Simulation summary

TiSi (space group Cmmm)
functional: rev-vdW-DF2
average DOS within approximately ±0.4 eV of the Fermi level: 0.598 states/eV per atom

Rh8AgW3 (space group P1), far pair
functional: r2SCAN+SOC
remark: doubtful: the average over energy may be far from the value at the Fermi level itself, and can even change the other way
average DOS within approximately ±0.4 eV of the Fermi level: 0.671 states/eV per atom